Computed values

With r2SCAN molecular dynamics, we obtain for the recoil ejection of H from the surface of fully H-passivated, Si-terminated 4H-SiC(0001), one H per top Si (T = 0 K, cell area A = 0.98 nm², E$_{recoil}$ = 4.075 eV, outward and ⊥ surface, outermost H bound to 1 surface Si, single trajectory) a force pulling the H atom back toward the surface at 2.04 fs of 3.09 eV/Å, a force pulling the H atom back toward the surface at 4.68 fs of 2.50 eV/Å, a force pulling the H atom back toward the surface at 8.7 fs of 0.87 eV/Å and a force pulling the H atom back toward the surface at 13.47 fs of 0.43 eV/Å.
Calculations on a Zn atom (neighbours O at 1.95, 1.95 and 2.02 Å; H at 1.68 Å; nearest metal Zn at 3.02 Å; 1.68 Å from the defect) at an O vacancy holding two H (charge 0; as two H on metals; the missing O was bonded to 2 In and 2 Zn; nearest metals Zn at 1.9 Å, In at 2.2 Å, In at 2.5 Å, Zn at 2.7 Å and Zn at 3.6 Å) in amorphous In-Zn-O with In:Zn = 1:5 with DFT-r2SCAN (remark: such values missed their lab check; a learned potential made the glass; the sign means little, as η is near 1) yield a ⁶⁷Zn NQCC (C_Q) of 11.3 MHz and an electric-field-gradient (EFG) asymmetry η of 0.95.
Calculations on rock salt GaN with Be on 8.33% of the cation sites and Sn on 8.33% of the cation sites (stress-free, one quasi-random Ga40Be4Sn4N48 cell) with HSE06 on r2SCAN+rVV10 geometries (remark: this method missed its lab check) yield a calculated E$_{gap}$ (counting any defect levels) of 2.23 eV.
Calculations on an ordered monolayer of the carboxylic acid C8H8O2 (R-COOH → RCOO* + ½ H2, R = benzyl) on bare Ir(111) substrate (molecular coverage 4.49 nm⁻², 2 per periodic cell) with BEEF-vdW on rev-vdW-DF2 geometries (remark: not checked against measurements) yield a work function of the unfunctionalized surface of 5.72 eV.
With rev-vdW-DF2, we obtain for the reaction Al(C2H5)(dmap)* → Al(dmap)* + C2H5* on Al-terminated Ni2Al3(10-11) (dmap: 1-dimethylamino-2-propoxide) (remark: this method missed its lab check) a reaction barrier measured from the adsorbed reactant of 0.77 eV.
Calculations on Fe$_{Ga}$-N$_{i}$ in GaN (gallium mononitride) (q = 0, S = 2, approx. Cs point group) with DFT-HSE06 yield a total spin population on the Fe atoms of 3.55 electrons, a total spin population on the Ga atoms of 0.06 electrons and a total spin population on the N atoms of 0.39 electrons.
Calculations on the reaction Hf* + 4 F* + 4 Zn(C2H5)2(g) → Hf vacancy + Hf(C2H5)4(g) + 4 ZnF(C2H5)(g) at a top Hf atom (originally bonded to 6 F) on HfOF$_2$ (amorphous) (cell area 1.39 nm²) with ωB97M-V//r2SCAN+rVV10 (remark: r2SCAN+rVV10 missed its lab check on which materials etch; one site of one small amorphous model) yield a total reaction energy per atom removed of 7.96 eV.
With r2SCAN+rVV10, we obtain for a shorted capacitor of polar (Pca21) HfO2 (001) between W(110) electrodes (8 cation planes thick, bcc W strained to fit the film, abrupt single-domain model, polarization counted from cubic fluorite, with 1/2 H added for each outermost cation at its top interface, polarized toward the top interface, planes counted from the interface that the polarization points away from) (remark: not checked against measurements) a cation–anion polar displacement along the film normal in cation plane 2 of 0.28 Å, a cation–anion polar displacement along the film normal in cation plane 3 of 0.30 Å, a cation–anion polar displacement along the film normal in cation plane 4 of 0.30 Å, a cation–anion polar displacement along the film normal in cation plane 5 of 0.30 Å, a cation–anion polar displacement along the film normal in cation plane 6 of 0.30 Å and a cation–anion polar displacement along the film normal in cation plane 7 of 0.31 Å.